When LiZr3O6 (space group Cm) is calculated with MACE-MPA-0 (machine-learned potential), the formation energy is -3.18 eV/atom. We ran r2SCAN on SrCaAgMg (space group Cm) and found that its bulk modulus is 25 GPa. We ran vdW-DF2 on Ta3Si5C8 (space group P3m1) and found that its density of states within about 0.4 eV of the Fermi level is 0.301 states/eV per atom. We ran HSE06 on In2AgAu3Sn3 (space group P3m1) (applied [11-20]–[0001] shear of +4.5%) and found that its energy relative to the unstrained cell is 2.286 meV/atom and its shear stress is 0.797 GPa. We ran PBEsol+DMFT on W2V2STe7 (space group P3m1) (under biaxial strain of -1% in the (0001) plane) and found that its largest lasting moment of a d shell in the paramagnet is 0.784 μB, its largest instantaneous moment of a d shell is 2.019 μB and its mass enhancement of the quasiparticles is 1.714. We ran LDA on PbCuPt2O6 (space group Cmmm) (keeping the PbPdPt2O6 lattice) (remark: doubtful: the average over energy may be far from the value at the Fermi level itself, and can even change the other way) and found that its density of states within about 0.2 eV of the Fermi level is 0.635 states/eV per atom. When Ga3AlPAs3 (space group P3m1) is calculated with BEEF-vdW, the volume is 23.2 Å³/atom. We ran PBEsol on Mn4NiAl5 (space group P4/mmm) and found that its volume is 12.5 Å³/atom.